DFT results

Crystal  System  Theory  Remark  Passivation energy ΔE$_{pass}$ relative to gas-phase F$_2$ (negative = exothermic), E$_F$ at midgap of orthorhombic HfO$_2$ [eV]  Passivation reaction energy (negative if exothermic) from 2 HF, releasing H2 (Fermi level at mid-gap of orthorhombic HfO2) [eV]
complex of one oxygen vacancy and 2 fluorine atoms near the interface of orthorhombic-phase HfO$_2$(100) on amorphous SiO$_2$  in orthorhombic HfO$_2$, 0.7 Å from interface 1  r²SCAN  one site in one model; a lower state of another sort isn't counted; includes a wider rearrangement of the stack; not checked against measurements  -7.95  -2.32